DFT results

B5AlN4Sb2 in R3 by LDA (remark: doubtful: it includes the strain energy of another functional's geometry) -> enthalpy of formation -0.22 eV/atom
CeNi2Al3 in P6/mmm by HSE06 (remark: doubtful: it includes the strain energy of another functional's geometry) -> enthalpy of formation -0.67 eV/atom
TlH3Cu2S2O10 in C2/m by SevenNet-0 (machine-learned potential) -> enthalpy of formation -1.12 eV/atom
ordered TiCoSi0.5Ge0.5 in Pm, Pm ordered phase, 42% dissimilar pairs by r²SCAN+rVV10 (remark: doubtful: it includes the strain energy of another functional's geometry) -> enthalpy of formation -0.69 eV/atom
Pb6SSe3Te2 in P3m1 by PBEsol -> enthalpy of formation -0.47 eV/atom
CsZn4P2As in P4/mmm by AM05 (remark: doubtful: it includes the strain energy of another functional's geometry) -> enthalpy of formation -0.27 eV/atom
K4Cd4As2BiSb in I4mm by OFR2 (remark: doubtful: it includes the strain energy of another functional's geometry) -> enthalpy of formation -0.43 eV/atom
Na5AuAs2 in R-3m by HSE06 -> enthalpy of formation -0.52 eV/atom
BaMgMnO4 in I4mm by PBEsol (remark: doubtful: it relaxed to a cell whose proportions differ from the given one's by over 8%) -> enthalpy of formation -2.20 eV/atom
YPtPO in P4/nmm by SevenNet-0 (machine-learned potential) (remark: doubtful: it relaxed to a cell whose proportions differ from the given one's by over 8%) -> enthalpy of formation -1.85 eV/atom
SrTi2ZrO6 in P4/mmm by PBEsol -> enthalpy of formation -2.91 eV/atom
CaB2Te4 in I4/m by MS2 -> enthalpy of formation -0.21 eV/atom
ordered Hf0.5Zr0.5O2 in Cmmm by SevenNet-0 (machine-learned potential) -> enthalpy of formation -3.45 eV/atom
BaSrMg5Au5 in Pmmm by AM05 (remark: doubtful: it includes the strain energy of another functional's geometry) -> enthalpy of formation -0.51 eV/atom
W3CAs in Cmcm by r²SCAN+SOC -> enthalpy of formation 0.26 eV/atom
Cu2PtNiAl4 in Imma by r2SCAN -> enthalpy of formation -0.56 eV/atom